First-principles data

Task: estimate the HSE06 hybrid DFT result for a (100)-oriented SnPd₅ surface in C2/m (d_slab = 12.4 Å).
Answer: work function 4.64 eV

Q: What does r2SCAN meta-GGA give for a (101) film of Ru₅TaSi₄ (~9 Å thick, indexed on the ordered crystal's axes, outermost Ru replaced by Co)?
A: The density of states within about 0.2 eV of the Fermi level is 0.363 states/eV per atom, the spin polarisation near the Fermi level is 4.03 % and the largest spin moment on one atom is 1.281 μB.

Experiment gives In0.4Ga0.6P (alloy, F-43m) an optical gap of 1.85 eV (continuous film 3-3.5 nm thick on GaP(111), ion-implanted and annealed, light absorption edge extrapolation).
Task: estimate the optB88-vdW result for a (100)-oriented ordered In₀.₄Ga₀.₆P surface in I4̄m2 (d_slab = 7.9 Å).
Answer: calculated smallest direct gap 1.378 eV

Q: What does r²SCAN+D3(BJ) give for a neutral Ag vacancy defect (site 2 of 5) in Al₇Ag₅ in Pm (24-atom cell, Al-rich growth conditions)?
A: The formation energy is 0.75 eV.

Q: What does GGA-PBEsol give for a neutral S vacancy defect (site 6 of 8) in Zn₃Hg₂Cd₃S₈ in P3m1 (supercell of 48 atoms)?
A: The mean outward shift of the defect site's first shell of neighbours is 0.030 Å and the largest shift of a host atom is 0.730 Å.

Task: estimate the HSE06+D3(BJ) result for neutral antisite Ta on the Mo sublattice in TaMo₂VS₈ in P6̄m2 (36-atom supercell, referenced to the pure elements) (remark: doubtful: it includes the strain energy of another functional's geometry).
Answer: formation energy -0.85 eV

Task: estimate the r²SCAN+D3(BJ) result for a Bi dopant on a Mg site in MgTe (magnesium telluride) in R3̄m (site fraction 1/14).
Answer: net spin moment of the cell 1 μB and largest spin moment on one atom 0.401 μB

Task: estimate the r2SCAN meta-GGA result for Zr2C in P-3m1.
Answer: lattice constant a 3.332 Å and lattice constant c 5.452 Å

Q: What does r²SCAN+SOC give for the (001) surface of SrPd5Bi2 in Immm (11.5 Å film)?
A: The density of states within about 0.2 eV of the Fermi level is 0.524 states/eV per atom.

Task: estimate the GGA-PBEsol result for Ga substituting for Sb (site 1 of 2) in MnCoSb in Fm-3m (1 in 8).
Answer: density of states within about 0.4 eV of the Fermi level 0.442 states/eV per atom, spin polarisation near the Fermi level 23.93 %, net spin moment of the cell 28.11 μB and largest spin moment on one atom 3.451 μB

Task: estimate the PET-OMat-S (machine-learned potential) result for a Ge dopant on a Ga site in ordered In₀.₇₅Ga₀.₂₅As in Amm2 (site fraction 1/4).
Answer: substitution energy 0.81 eV

Q: What does PET-OMAD-S (machine-learned potential) give for a neutral Zr vacancy defect (6-fold site) in SnAlZr₁₀Sb₄ in C2 (32-atom supercell, referenced to the pure elements)?
A: The formation energy is 1.85 eV.

Q: What does MACE-MPA-0 (machine-learned potential) give for Cu₂PtCo in P4mm?
A: The elastic constant C44 is 102.9 GPa, the Poisson's ratio (Hill average) is 0.308, the longitudinal speed of sound in a polycrystal is 4.599 km/s, the transverse speed of sound in a polycrystal is 2.422 km/s and the elastic Debye temperature is 344.3 K.

Q: What does HISS give for Sc2CrF8 in C2/m?
A: The calculated band gap is 5.32 eV.

Task: estimate the DD-RSH-CAM result for a Tl dopant on an In site in CrInSr₃O₆ in R3̄c (site fraction 1/4) (remark: not the ground state).
Answer: calculated widest gap near the Fermi level 4.694 eV, calculated gap between filled and empty levels 4.694 eV, net spin moment of the cell 12 μB and largest spin moment on one atom 2.676 μB

Q: What does PET-MAD-S 1.6+D3(BJ) (machine-learned potential) give for InYSe₃ in R3c?
A: The bulk modulus is 64 GPa.

Task: estimate the DFT-LDA result for a Sn dopant on an As site (site 2 of 2) in ordered GaAs₀.₅Sb₀.₅ in P1 (site fraction 1/8).
Answer: substitution energy 1.03 eV

Task: estimate the r²SCAN+D3(BJ) result for a Sb dopant on a Se site (site 1 of 8) in a sheet of Ti₂Hf₃Se₈Te₂ (site fraction 1/16).
Answer: substitution energy 2.22 eV

Task: estimate the r²SCAN+D3(BJ) result for Ga substituting for Ge in Y2GeMoO8 in I-4 (1 in 4).
Answer: net spin moment of the cell 1 μB and largest spin moment on one atom 0.165 μB

Q: What does GGA-PBEsol give for Au₃Ir₂Hf₃ in P6̄2m (remark: doubtful)?
A: The density of states within about 0.4 eV of the Fermi level is 0.494 states/eV per atom.

Task: estimate the GGA-PBEsol result for a (100) film of LuZnSn2 (about 8 Å thick).
Answer: lattice constant a 4.261 Å, lattice constant b 9.507 Å, mean distance to the nearest neighbour 2.842 Å and height between the outermost atoms 6.806 Å

Task: estimate the HSE06 hybrid DFT result for a (101̄0)-oriented GaNiTa surface in P6̄2m (d_slab = 5.4 Å).
Answer: work function 4.24 eV

Q: What does optB86b-vdW give for a neutral Sn vacancy defect (10-fold site) in Sn₄BaSb₂ in R3̄m (supercell of 28 atoms) (remark: doubtful)?
A: The density of states within about 0.4 eV of the Fermi level is 0.455 states/eV per atom.

Task: estimate the HSE06 hybrid DFT result for a neutral Cu vacancy defect in AlCu₂Pt₂ in R3̄m (35-atom supercell, referenced to the pure elements) (remark: doubtful: it includes the strain energy of another functional's geometry).
Answer: formation energy 1.18 eV